Calculated properties

scalar-relativistic r²SCAN predicts that an isolated neutral Cu–Ag atom pair (lowest electronic state found, relative to the separate atoms) (remark: not checked against measurements) has an interaction potential at an internuclear distance of 1.3 Å of 36.09 eV, an interaction potential at an internuclear distance of 1.4 Å of 22.12 eV, an interaction potential at an internuclear distance of 1.5 Å of 13.14 eV, an interaction potential at an internuclear distance of 1.6 Å of 7.369 eV, an interaction potential at an internuclear distance of 1.8 Å of 1.313 eV and an interaction potential at an internuclear distance of 2 Å of -1.058 eV.
DFT (r2SCAN) predicts that LuIr2 in Fd-3m (r2SCAN structure) has an average Fermi velocity of 3.38 ×10⁵ m/s.
transition-state theory on rev-vdW-DF2//r²SCAN+rVV10 predicts that MoO2Cl2 adsorbed on a full inhibitor layer of hexamethyldisilazane (bound by SiMe3(NHSiMe3) + H* → SiC3H9* + SiC3H11N; 2.7 per nm²), less one molecule per cell, on amorphous Al2O3 with 7.2 OH per nm² (1.11 nm² cell, gas at 10 Pa) (remark: not checked against measurements; one patch of a glass that a learned potential made; the slab has a lower form; with estimated vibrations) has a log10(θ) at adsorption-desorption equilibrium for the intact molecule, 400 °C, reactions ignored of -6.5.
transition-state theory on HSE06-D3(BJ)//r²SCAN+rVV10 gives (diisopropylamino)silane adsorbed on amorphous Si3N4 with 4.3 NH2 and 4.3 NH per nm² (1.16 nm² cell, gas at 10 Pa) (remark: not checked against measurements; one patch of a glass that a learned potential made; the slab has a lower form) a log10(θ) at adsorption-desorption equilibrium for the intact molecule, 250 °C, reactions ignored of -6.7.
LC-ωPBE-D3(BJ)/SMD//B3LYP-D4 gives the aqueous cleavage of the Si-H bond of SiH2F-H by OH⁻ (3 further explicit waters, etchant at 1 mol/L, associative path) (remark: this method missed its lab check) a complexation free energy at 25 °C (reactant complex minus separated reactants) of 35.0 kJ mol⁻¹, a Gibbs free energy of the intermediate (adduct) relative to the separated reactants at 25 °C of -18.6 kJ mol⁻¹, a ΔG(separated reactants → TS2) at 25 °C (2 H transfers with Si–H bond breaking) of 41.3 kJ mol⁻¹ and a G_rel of the product complex (25 °C, reference: infinitely separated reactants) of -93.7 kJ mol⁻¹.
B2GP-PLYP-D3(BJ)//ωB97X-D3(BJ) predicts that the gas-phase dissociative ionization e⁻ + Sb(SiMe3)2 → Sb(SiMe3)⁺ (rearranged) + SiMe3 + 2 e⁻ (remark: not checked against measurements) has a reaction threshold energy from thermochemistry at 0 K of 10.19 eV.
r²SCAN-D4//ωB97X-D3(BJ) gives the reactant complex of the gas-phase reaction Hf(CH3)2Cp2 + Si(OH)(OSiH3)3 → Hf(OSi(OSiH3)3)(CH3)2Cp + CpH (singlet; second reactant: a molecular model of a lone silanol; surface modeled: silica) (remark: not checked against measurements) an enthalpy at 298 K with respect to the infinitely separated reactants of -29.1 kJ mol⁻¹.
a collision-limit estimate on PBE0-D3(BJ) gives the gas-phase reaction InCl2(acac) → InCl2 + acac (acac: acetylacetonato) (remark: not checked against measurements) an upper limit of log10 k∞ (k∞ in s⁻¹) at 200 °C of -17.9, an upper limit of log10 k∞ (k∞ in s⁻¹) at 300 °C of -11.1 and an upper limit of log10 k∞ (k∞ in s⁻¹) at 400 °C of -6.4.